DFT results

Calculations on VBi in Pmma with r²SCAN+rVV10 yield a DOS(E$_F$) of 0.45 per eV per atom.
Calculations on SrPt2Al2 in I4/mmm with DFT (r2SCAN) yield a DOS(E$_F$) of 0.41 per eV per atom.
Calculations on MnCoSn$_4$ in I4/m with DFT (r2SCAN) yield a DOS(E$_F$) of 0.22 per eV per atom.
Calculations on Ni$_8$RuPt$_2$ in P$\bar{1}$ with DFT (r2SCAN) yield a DOS(E$_F$) of 0.99 per eV per atom.